{"compound": "WMo3S4Se4", "space_group": "P-6m2", "method": "HSE06+D3(BJ)", "calculated widest gap in the density of states around E_F [eV]": 1.155, "calculated energy gap between occupied and unoccupied states [eV]": 1.155}
{"compound": "HfV₂MoO₆", "space_group": "R3", "method": "LC-ωPBE", "remark": "doubtful", "calculated widest gap in the density of states around E_F [eV]": 6.675, "calculated energy gap between occupied and unoccupied states [eV]": 6.675, "maximum site-projected spin moment [μB]": 2.449}